Computed values

| Compound | Symmetry | Case | Theory | Remark | CBM effective mass [mₑ] |
|---|---|---|---|---|---|
| Ca2SrP2O8 | R-3m | +3.6% uniaxial strain along [0001], other dimensions held | r2SCAN | - | 1.61 |
| orthorhombic SnGe3O8 | Immm, No. 71 | -2.4% [010] uniaxial strain | PBEsol | - | 0.21 |
| LaLuTaNbO8 | P2 | - | AM05 | - | 2.51 |
| tetragonal TaLuO4 | I41md, No. 109 | - | r2SCAN | - | 2.58 |
| rhombohedral B5P3As2 | R3m, No. 160 | - | LDA | - | 0.32 |
| orthorhombic Hf2LaKO6 | Amm2, No. 38 | - | RPBE | - | 0.86 |
| tetragonal Sn2BiNaO6 | P4/mmm, No. 123 | - | PBEsol | - | 0.37 |
| GaInSSe | - | 2D sheet, in-plane strain: +1%, biaxial | r2SCAN | - | 0.22 |
| GaSbO4 | P3121 | on the lattice of GaAsO4 | LDA | - | 0.34 |
| In3AlP3As | P3m1 | - | GLLB-SC | - | 0.10 |
| monoclinic SiGe | C2/m, No. 12 | (100)-plane biaxial strain: -1.5% | GLLB-SC | - | 0.29 |
| Ga3AlN4 | Pm | - | PBE+D3 | - | 0.20 |
| monoclinic Cu3YLa2O6 | C2/m, No. 12 | - | LDA | doubtful | 0.73 |
| orthorhombic SnGeSSe | Pmc21, No. 26 | (001)-plane biaxial strain: +2% | rev-vdW-DF2 | - | 0.28 |
| LiNbO3-type ZnGeO3 | R3c, No. 161 | - | LDA | - | 0.24 |
| TaNbO5 | Pm | -1% uniaxial strain along [100] | rev-vdW-DF2 | doubtful | 0.53 |